{"compound": "CaLaLuZn", "space_group": "I4/mmm", "method": "DFT-PBEsol", "lowest zone-center optical phonon frequency (negative if imaginary) [cm⁻¹]": 54.84}
{"compound": "Pb2TeSe4S2", "space_group": "C2", "method": "rVV10", "lowest zone-center optical phonon frequency (negative if imaginary) [cm⁻¹]": 38.11}
{"compound": "Cs3ClI2", "space_group": "P-3m1", "method": "r2SCANh", "theoretical energy gap [eV]": 5.01}
{"compound": "TiGeO4", "space_group": "I-4m2", "system": "(110) in-plane biaxial strain of -3.6%, no out-of-plane cell relaxation", "method": "DFT-r2SCAN", "average in-plane stress (tensile positive) [GPa]": -18.38}
{"compound": "MgIn2SnAs4", "space_group": "I-42m", "system": "under an applied pressure of 1 GPa", "method": "DFT-r2SCAN", "remark": "without LO-TO splitting", "highest-frequency Γ mode without LO–TO splitting [cm⁻¹]": 299}
{"compound": "Zr4PtCu", "space_group": "Cmmm", "method": "MACE-MPA-0 (machine-learned potential)", "remark": "without LO-TO splitting", "highest-frequency Γ mode without LO–TO splitting [cm⁻¹]": 207}
{"compound": "moganite (SiO2)", "space_group": "C2/c", "system": "+3% biaxial strain in the (100) plane, other dimensions held", "method": "TM", "ΔE vs. the undeformed cell [meV per atom]": 3.513, "average in-plane stress (tensile positive) [GPa]": 1.865}
{"compound": "orthorhombic ruthenium diboride", "system": "(100) in-plane biaxial strain of +1%, no out-of-plane cell relaxation", "method": "DFT-PBEsol", "lowest zone-center optical phonon frequency (negative if imaginary) [cm⁻¹]": 135.5}
{"compound": "Ba4PBiO", "space_group": "I4mm", "system": "+2.25% shear strain between [100] and [001]", "method": "SevenNet-l3i5+D3(BJ) (machine-learned potential)", "lowest zone-center optical phonon frequency (negative if imaginary) [cm⁻¹]": 34.27}
{"compound": "SrNiCuAl", "space_group": "R3m", "method": "DFT-r2SCAN", "D(E) averaged from about 0.2 eV below to about 0.2 eV above E_F [states/eV per atom]": 0.524, "mean Fermi speed [10⁵ m/s]": 5.668, "intraband plasma frequency ω_p (isotropic average) [eV]": 5.451, "basal-plane Drude plasma energy ħω_p [eV]": 6.380, "ρ × λ (directional average) [10⁻¹⁶ Ω m²]": 11.70, "resistivity–mean free path product in the basal plane [10⁻¹⁶ Ω m²]": 8.772}
{"compound": "ilmenite-type nickel titanate", "method": "PBEsol+DMFT", "remark": "not the ground state", "theoretical energy gap [eV]": 3.44}
{"compound": "SrAg2Se2", "space_group": "I4/mmm", "method": "DFT-HSE06", "theoretical energy gap [eV]": 1.23}
{"compound": "Sc3PtRh2Ga3", "space_group": "P-62m", "method": "PBEsol+DMFT", "maximum long-time d-shell magnetic moment in the paramagnetic phase [μB]": 0.006, "max. d-shell μ_inst [μB]": 1.171, "mass enhancement m*/m": 1.018}
{"compound": "Co2ZnSn", "space_group": "Fm-3m", "system": "+1.6% biaxial strain in the (110) plane", "method": "DFT-r2SCAN", "average volume per atom [Å³/atom]": 13.5}
{"compound": "Sc4GaAlN6", "space_group": "Amm2", "method": "DFT-r2SCAN", "heat of formation [eV atom⁻¹]": -1.63}
{"compound": "SrRhGa", "space_group": "P4/nmm", "method": "MS-B86bl", "D(E) averaged from about 0.2 eV below to about 0.2 eV above E_F [states/eV per atom]": 0.308}
{"compound": "Cs2PdH2", "space_group": "I4/mmm", "method": "TM", "remark": "doubtful", "m_h* (harmonic average over directions) [m₀]": 3.084}
{"compound": "Pb2CdSe2Te", "space_group": "P-3m1", "method": "rSCAN", "average volume per atom [Å³/atom]": 28.7}
{"compound": "BaOsO3", "space_group": "Pm-3m", "system": "at 4 GPa", "method": "CHGNet 0.3.0 (machine-learned potential)", "remark": "without LO-TO splitting", "highest-frequency Γ mode without LO–TO splitting [cm⁻¹]": 505}
{"compound": "KLi2SbS4", "space_group": "I-42m", "method": "HISS", "theoretical energy gap [eV]": 3.78}
{"compound": "Ti3Ru", "space_group": "Immm", "method": "DFT-HSE06", "lowest zone-center optical phonon frequency (negative if imaginary) [cm⁻¹]": 179.0}
{"compound": "ZrCu2Si2", "space_group": "I4/mmm", "method": "DFT-HSE06", "D(E) averaged from about 0.2 eV below to about 0.2 eV above E_F [states/eV per atom]": 0.204}
{"compound": "N3SO2F", "space_group": "Cc", "system": "at 0.5 GPa", "method": "r2SCAN+D4", "theoretical direct gap E_g,dir [eV]": 4.975}
{"compound": "SrMg2AsP", "space_group": "P3m1", "system": "3 + 3 superlattice", "method": "DFT-PBEsol", "average volume per atom [Å³/atom]": 23.7}
{"compound": "MgZr4InC2", "space_group": "P-6m2", "method": "DFT (LDA)", "average volume per atom [Å³/atom]": 17.9}
{"compound": "GaSb4As5", "space_group": "Cm", "method": "HISS", "average volume per atom [Å³/atom]": 34.8}
{"compound": "Nb4CN3", "space_group": "P-3m1", "method": "PET-OMat-S (machine-learned potential)", "lowest zone-center optical phonon frequency (negative if imaginary) [cm⁻¹]": 117.0}
{"compound": "SrMoS4", "space_group": "I41/a", "method": "DD-r2SCANH", "theoretical direct gap E_g,dir [eV]": 1.958}
{"compound": "ordered In0.75Ga0.25P0.5Sb0.5", "space_group": "Cm", "method": "SG4", "average volume per atom [Å³/atom]": 28.1}
{"compound": "CaLaPt4", "space_group": "F-43m", "method": "DFT-r2SCAN", "unit cell dimension a [Å]": 7.740, "D_calc [g/cm³]": 13.74, "mean nearest-neighbour (NN) spacing [Å]": 2.887}
{"compound": "dizirconium carbide (Zr2C)", "space_group": "R-3m", "method": "DFT-r2SCAN", "average volume per atom [Å³/atom]": 17.3}
{"compound": "Mo5Pt3", "space_group": "Cmmm", "method": "optB88-vdW", "heat of formation [eV atom⁻¹]": -0.21}